Q: What does r²SCAN on HSE06 geometries give for the Si_In–V_In complex in indium phosphide (InP) (q = -1, S = 1/2, approximately C1 symmetry)?
A: The net spin magnetization summed over all In sites is 0.04 electrons, the net spin magnetization summed over all P sites is 0.96 electrons and the net spin magnetization summed over all Si sites is 0.00 electrons.

Q: What does PBEsol on HSE06 geometries give for the Mg_In–N_O complex in bixbyite indium oxide (net charge +1, electron spin 1/2, host In site with 6 bonds to O averaging 2.19 Å, symmetry close to C1)?
A: The net spin magnetization summed over all In sites is 0.01 electrons, the net spin magnetization summed over all Mg sites is 0.01 electrons, the net spin magnetization summed over all N sites is 0.61 electrons and the net spin magnetization summed over all O sites is 0.36 electrons.